First-principles data

crystal	symmetry	case	theory	remark	result
the reactant complex of the gas-phase abstraction Ru(cod)(CO)3 + Cl → Ru(cyclo[CH2CH2CHCHCH2CHCHCH])(CO)3 + HCl	-	doublet; cod: 1,5-cyclooctadiene	PBE0-D3(BJ)//ωB97X-D3(BJ)	not checked against measurements	relative enthalpy at 298 K (vs. separated reactants) -166.7 kJ mol⁻¹
wurtzite aluminum nitride	-	osmium at the aluminum position, net magnetization 1 μB (q = 0), 2 μB (q = -1)	r2SCAN	this method missed its lab check	acceptor level (−/0) above E<sub>v</sub> 3.36 eV; acceptor level (−/0) below E<sub>c</sub> 1.55 eV
porous organosilicate glass (SiCOH) with two methyl groups to three Si (modelled as Si27C18O45H54)	-	reaction Si-CH3 + H2S → Si-SH + CH4 of one molecule with one Si-CH3 bond, at one 1.84 Å bond picked for a low transition state, with the attacked Si bonded to 3 O and 1 C, and the leaving C to 3 H and 1 Si at angles of 111°, 111° and 112° to the bond, at the transition state	r²SCAN+rVV10	the glass is a bond-switching model	magnitude of the imaginary frequency with all other glass atoms fixed 618 1/cm; Si–C distance (attacked atom to leaving atom) 2.14 angstrom; Si(attacked)–S(molecule) distance 2.58 angstrom; d(S_molecule–H_transferred) 1.85 angstrom; distance between the leaving C and the transferred H 1.27 angstrom
hydroxylated monoclinic HfO2(001), with 7.6 bridging OH per nm², then modified (OH replaced by Cl: 5.7 per nm²)	-	recoil ejection of HfCl from the surface, HfCl with its bridging ligands kicked collectively along the outward normal, 4 Hf–O + 1 Hf–Cl + 1 Cl–Hf bonds to the surface, Hf depth 2.52 Å below the top atom, cell area 1.06 nm², 0 K	r²SCAN molecular dynamics	not checked against measurements; may be off, as the trajectory didn't conserve energy well; it passes close to another atom; the threshold for a recoil of one of its atoms alone could be quite different	threshold kick energy for the Hf to escape as HfCl<sub>2</sub>O 13.4 eV
antipolar orthorhombic (Pbca) ZrO<sub>2</sub> doped with 12.5 cat.% Al, charge-compensated by oxygen vacancies on 3.12% of the O sites	-	-2% biaxial strain relative to the polar phase's (111) plane, lowest-energy orientation for this phase, one Zr<sub>28</sub>Al<sub>4</sub>O<sub>62</sub> SQS cell	r²SCAN+rVV10	-	V/N<sub>cation</sub> 32.28 Å3; σ<sub>in</sub>-plane, mean (+ tensile, − compressive) -6.4 GPa
BP (F-43m) with Sn on 3.12% of the B sites (1.3×10²¹ cm⁻³)	-	periodic array of neutral dopants, at the undoped r2SCAN lattice, no spin-orbit coupling	LAK on r²SCAN geometries	not checked against measurements	no. of mobile electrons per dopant atom 1
wurtzite gallium(III) nitride	-	iron interstitial migration, path: the lowest for long-range travel within one plane, charge +1	HSE06	a rival form or path lies close; a loosely converged saddle; not checked against measurements	migration volume (positive if pressure raises the barrier) 2.2 Å3
tetragonal TiTaN<sub>2</sub>	I4<sub>1</sub>/amd	iron interstitial migration, alloy with ordered site occupancies	optB86b-vdW on r²SCAN geometries	not checked against measurements	diffusion barrier along [010] 0.63 eV; barrier to long-range 3D migration 0.65 eV; solution energy at the highest saddle point, relative to bulk Fe 6.18 eV
magnesium aluminum oxide spinel	Fd-3m	calcium at the magnesium position	r2SCAN	-	d<sub>NN</sub>(Ca–O) at q = +1 2.09 angstrom; distance of the Ca atom from the lattice site, charge +1 0.07 angstrom; d<sub>NN</sub>(Ca–O) at q = 0 2.10 angstrom; distance of the Ca atom from the lattice site, charge 0 0.01 angstrom
amorphous indium zinc oxide with an atomic In:Zn ratio of 5:1	-	O atom (bonded to 3 In and 1 Zn; 3.33 Å from the defect) at an O vacancy (charge +2; the missing O was bonded to 4 In; nearest metals In at 2.0 Å, In at 2.5 Å, In at 2.9 Å, In at 3.0 Å and Zn at 3.2 Å)	LAK on r²SCAN geometries	such values missed their lab check; a learned potential made the glass; includes a lasting rearrangement of the glass; the sign means little, as η is near 1	C_Q (e²qQ/h) of ¹⁷O 1.38 MHz
3C-SiC	F-43m	Cr on Si's site, 3C polytype, charge +1, spin 1/2, about D2d symmetry, nucleus: C with 4 Si at 1.88 to 1.89 Å, 3.62 Å from the atom with the most spin, mean of 8 alike	HSE06	-	smallest-magnitude principal value of the ¹³C hyperfine tensor 0.03 MHz; ¹³C hyperfine principal value A<sub>2</sub> (intermediate in magnitude) 0.17 MHz; largest-magnitude principal component of the carbon-13 HFC tensor 1.61 MHz; core spin-polarisation contribution to the ¹³C Fermi contact term 0.07 MHz
zinc-blende SiGe	F-43m	complex of the fluorine interstitial and the oxygen interstitial, an ordered alloy, charge 0, spin 1/2, about Cs symmetry, nucleus: Ge with 3 Si at 2.38 to 2.40 Å and 1 O at 2.61 Å, with the most spin	DD-PBE0 on HSE06 geometries	this charge is never the stable one; sensitive to the k-mesh; the isotropic part lacks core polarization	isotropic hyperfine coupling A<sub>iso</sub> of the ⁷³Ge nucleus -53.2 MHz; ⁷³Ge axial hyperfine parameter b (defined by A∥ = a + 2b) -16.4 MHz